Calculated properties

With DFT-PBEsol, we obtain for orthorhombic Y₃InAs₂Br₆ [Fmmm, orthorhombic] an E_f of -1.27 eV/atom.
Calculations on B2 GdZn with PET-OMat-S (machine-learned potential) yield an E_f of -0.37 eV/atom.
With AM05, we obtain for orthorhombic TiCuAl₄ [Amm2, orthorhombic] (remark: doubtful: it includes the strain energy of another functional's geometry) an E_f of -0.27 eV/atom.
Calculations on monoclinic LiAuI₄ [P2₁/c, monoclinic] with r2SCAN+D3(BJ) yield an E_f of -0.76 eV/atom.
Calculations on hexagonal gadolinium oxide with SevenNet-0+D3(BJ) (machine-learned potential) yield an E_f of -3.57 eV/atom. In the lab, Gd2O3 (Ia-3) shows a formation enthalpy of -433.9 kcal/mol (298 K, combustion calorimetry).
With DFT-PBE, we obtain for rhombohedral Sc₄AlGa₃O₁₂ [R3, rhombohedral] (remark: doubtful: it includes the strain energy of another functional's geometry) an E_f of -2.88 eV/atom.
Calculations on orthorhombic PdNiB [Pmn2₁, orthorhombic] with SevenNet-0 (machine-learned potential) yield an E_f of -0.19 eV/atom.
With MACE-MPA-0 (machine-learned potential), we obtain for NbCoTe2 [P21/c] (remark: doubtful: it includes the strain energy of another functional's geometry) an E_f of -0.39 eV/atom.